We ran r2SCAN on IrPdPt [C2/m] and found that its minimum iridium–platinum bond distance d_min is 2.70 Å and its minimum iridium–palladium bond distance d_min is 2.71 Å. When Sr2In3Sn2 [C2/m] is calculated with r2SCAN, the average imaginary part of the interband relative permittivity (800–2500 nm) is 34.